compound & space group & system & method & result \\
\hline
Au1 Pd4 Sc1 & Cmmm, orthorhombic & (100) facet, thickness t = 6.0 Å & r2SCAN & work function φ 4.48 eV \\
Ir1 Rh1 Ta1 & P6$_3$/mmc, hexagonal & (10$\bar{1}$0) facet, thickness t = 11.4 Å & r2SCAN & work function φ 3.92 eV \\
Ge2 Pd1 Ru1 Sr1 & I$\bar{4}$m2, tetragonal & (100) facet, thickness t = 8.4 Å & r2SCAN & mean nearest-neighbour distance 2.542 angstrom; geometric slab thickness excluding atomic radii 7.162 angstrom; smallest interatomic separation 2.332 angstrom \\
PbCdBr2I2 & C2/m & sheet, 1 layer & rVV10 & cleavage energy 0.25 J m-2 \\
ordered PbS$_{0.8}$Se$_{0.2}$ & I4/m, tetragonal & (001) facet, thickness t = 11.9 Å & PET-MAD-S 1.6 (machine-learned potential) & γ$_{surf}$ 0.16 J m-2 \\
LaNiBN & P4/nmm & (100) surface, 7.4 Å film & r2SCAN & mean nearest-neighbour distance 1.855 angstrom; geometric slab thickness excluding atomic radii 5.631 angstrom; smallest interatomic separation 1.383 angstrom \\
Ca1 In7 Ir2 & I4/mmm, tetragonal & neutral In vacancy defect ($\mathrm{Vac_{In}}$) (12-fold site), calculated in a cell of 30 atoms & r2SCAN & mean radial displacement of the defect's first coordination shell (positive outward) -0.022 angstrom; maximum host-atom displacement Δr$_{max}$ 0.048 angstrom \\
Ca2 Cu1 O3 & Immm, orthorhombic & - & PBEsol & density of states within about 0.4 eV of the Fermi energy 0.125 states/eV per atom \\